compound  symmetry  theory  workfunction [eV]
WCo5(10-10) surface  #194  DFT-r2SCAN  4.8
NbW2B(061) surface  #63  DFT-PBEsol  5.0